Simulation summary

Within LDA, Dy-doped tetragonal (P42/nmc) HfO2 with Dy on 6.25% of cation sites and compensating vacancies on 1.56% of O sites (stress-free, one quasi-random Hf30Dy2O63 cell) (remark: the same calculation in r2SCAN+rVV10 missed its lab check; linear only in small fields) is found to have a mean static permittivity (at fixed strain) of 42.2, a lowest principal static permittivity (at fixed strain) of 21.8, a middle principal static permittivity (at fixed strain) of 48.3 and a highest principal static permittivity (at fixed strain) of 56.5.
Within r2SCAN+rVV10 with PBEsol's Born charges and ε∞, perovskite-structured BaSnO3 ((111) film at +2% biaxial strain, space group R-3m, pseudocubic axes a ≤ b ≤ c, single domain at 0 K and fixed strain) (remark: not checked against measurements; functionals give different space groups) is found to have a mean static permittivity of 20.6, a static permittivity normal to the film of 18.7, a static permittivity along a of 20.6, a static permittivity along b of 20.6 and a static permittivity along c of 20.6.
Within LDA, anatase-type TiO2 ((100) film at +2% biaxial strain, space group Imma, the ideal anatase cell's axes, single domain at 0 K and fixed strain) (remark: the same calculation in r2SCAN+rVV10 missed its lab check) is found to have a mean static permittivity of 51.0, a static permittivity normal to the film of 44.4, a static permittivity along a of 44.4, a static permittivity along b of 80.4 and a static permittivity along c of 28.1.
TiO2 (rutile phase, 8-f.u. supercell, 1 Ti replaced with Sn) ((110) film clamped to the lattice of MoO2, space group Cm, the ideal rutile cell's axes a ≤ b, single domain at 0 K and fixed strain) was studied in PBEsol (remark: the same calculation in r2SCAN+rVV10 missed its lab check; the cell is polar, so this may be a frozen ferroelectric's response; undoped rutile TiO2 comes out much too soft), where its mean static permittivity equals 66.9, its static permittivity normal to the film equals 98.2, its static permittivity along a equals 63.3, its static permittivity along b equals 63.3 and its static permittivity along c equals 74.1.
Ruddlesden-Popper-type Sr3Ti2O7 ((001) film at +1% biaxial strain, space group Fmm2, the ideal Ruddlesden-Popper cell's axes a ≤ b, single domain at 0 K and fixed strain) was studied in PBEsol (remark: the same calculation in r2SCAN+rVV10 missed its lab check; functionals disagree on whether it's polar; the cell is polar, so this may be a frozen ferroelectric's response; its symmetry isn't settled), where its mean static permittivity equals 680, its static permittivity normal to the film equals 27.0, its static permittivity along a equals 1010, its static permittivity along b equals 1010 and its static permittivity along c equals 27.0.
Within PBEsol, Ca-doped tetragonal (P42/nmc) ZrO2 with Ca on 3.12% of cation sites and compensating vacancies on 1.56% of O sites (clamped to the polar phase's (111) plane at -3% biaxial strain, in its own lowest orientation, one quasi-random Zr31CaO63 cell) (remark: the same calculation in r2SCAN+rVV10 missed its lab check; the tetragonal cell is distorted, and is tetragonal only on average) is found to have a mean static permittivity (at fixed strain) of 37.0, a static permittivity normal to the film (at fixed strain, with its fourfold axis at about 55° to the film's normal) of 46.1, a lowest principal static permittivity (at fixed strain) of 18.2, a middle principal static permittivity (at fixed strain) of 36.5 and a highest principal static permittivity (at fixed strain) of 56.4.
germanium-doped HfO2, monoclinic P21/c polymorph, 18.8% cation-site doping (stress-free, one quasi-random Hf26Ge6O64 cell) was studied in LDA, where its mean static permittivity (at fixed strain) equals 18.0, its lowest principal static permittivity (at fixed strain) equals 15.5, its middle principal static permittivity (at fixed strain) equals 18.2 and its highest principal static permittivity (at fixed strain) equals 20.2.
monoclinic (P21/c) Hf0.5Zr0.5O2 with La on 6.25% of the cation sites, compensating vacancies on 1.56% of the O sites and uncompensated vacancies on 3.12% of the O sites (stress-free, one quasi-random Hf15Zr15La2O61 cell) was studied in r²SCAN (remark: not checked against measurements), where its mean static permittivity (at fixed strain) equals 20.1, its mean optical permittivity equals 5.24, its lowest principal static permittivity (at fixed strain) equals 16.7, its middle principal static permittivity (at fixed strain) equals 20.8 and its highest principal static permittivity (at fixed strain) equals 22.9.
a perovskite (BaTiO3)_8 cell with 1 Ba missing and Ta occupying 2 of the Ti positions (lowest arrangement found, stress-free, space group Cm, pseudocubic axes a ≤ b ≤ c, single domain at 0 K and fixed strain) was studied in r2SCAN+rVV10 with PBEsol's Born charges and ε∞ (remark: this method missed its lab check; the cell is polar, so this may be a frozen ferroelectric's response), where its mean static permittivity equals 92.2, its static permittivity along a equals 110, its static permittivity along b equals 110 and its static permittivity along c equals 55.6.
Within LDA, polar o-Hf0.5Zr0.5O2 with 3.12% of the cations replaced by Si (stress-free, one quasi-random Zr16Hf15SiO64 cell) is found to have a mean static permittivity (at fixed strain) of 22.8, a static permittivity along the long axis a (at fixed strain) of 20.1, a static permittivity along b (at fixed strain) of 24.5 and a static permittivity along the polar axis c (at fixed strain) of 23.6.
perovskite SrTiO3 with 1 substitutional Sc_Ti and 1 interstitial H in 4 formula units (lowest arrangement found, stress-free, space group P1, pseudocubic axes a ≤ b ≤ c, single domain at 0 K and fixed strain) was studied in r2SCAN+rVV10 with PBEsol's Born charges and ε∞ (remark: this method missed its lab check; functionals disagree over twofold along one direction; the cell is polar, so this may be a frozen ferroelectric's response; omits the quantum motion that keeps real SrTiO3 non-polar), where its mean static permittivity equals 113, its static permittivity along a equals 61.5, its static permittivity along b equals 245 and its static permittivity along c equals 33.9.
Within LDA, Hf0.5Zr0.5O2 (Pca2₁) ((101) film at -3% biaxial strain, one quasi-random Hf16Zr16O64 cell) (remark: not checked against measurements) is found to have a mean static permittivity (at fixed strain) of 21.5, a static permittivity normal to the film (at fixed strain) of 22.8, a mean optical permittivity of 5.36, a static permittivity along the long axis a (at fixed strain) of 19.5, a static permittivity along b (at fixed strain) of 21.9 and a static permittivity along the polar axis c (at fixed strain) of 23.2.
Within LDA, polar o-HfO2 with 3.12% of the cations replaced by Sn (stress-free, one quasi-random Hf31SnO64 cell) is found to have a mean static permittivity (at fixed strain) of 21.0, a static permittivity along the long axis a (at fixed strain) of 18.9, a static permittivity along b (at fixed strain) of 23.2 and a static permittivity along the polar axis c (at fixed strain) of 21.0.
Within PBEsol, P-doped monoclinic HfO2 (P21/c) with 12.5% of cation sites doped and charge-compensating cation vacancies on 3.12% of cation sites (stress-free, one quasi-random Hf27P4O64 cell) is found to have a mean static permittivity (at fixed strain) of 17.8, a lowest principal static permittivity (at fixed strain) of 15.4, a middle principal static permittivity (at fixed strain) of 17.3 and a highest principal static permittivity (at fixed strain) of 20.6.
Within LDA, ZrO2, tetragonal, S.G. P42/nmc, cation sites 3.12% Lu and 3.12% Nb (stress-free, one quasi-random Zr30LuNbO64 cell) (remark: the same calculation in r2SCAN+rVV10 missed its lab check) is found to have a mean static permittivity (at fixed strain) of 39.9, a lowest principal static permittivity (at fixed strain) of 21.1, a middle principal static permittivity (at fixed strain) of 47.5 and a highest principal static permittivity (at fixed strain) of 51.2.
Within r²SCAN, monoclinic (P21/c) Hf0.5Zr0.5O2 with Ga on 12.5% of the cation sites and compensating vacancies on 3.12% of the O sites (clamped to the polar phase's (111) plane at +2% biaxial strain, in its own lowest orientation, one quasi-random Hf14Zr14Ga4O62 cell) (remark: not checked against measurements) is found to have a mean static permittivity (at fixed strain) of 19.9, a static permittivity normal to the film (at fixed strain, with its long axis at about 55° to the film's normal, its twofold axis at about 55° to the film's normal and the normal within its obtuse angle) of 20.7, a mean optical permittivity of 4.71, a lowest principal static permittivity (at fixed strain) of 17.8, a middle principal static permittivity (at fixed strain) of 20.7 and a highest principal static permittivity (at fixed strain) of 21.2.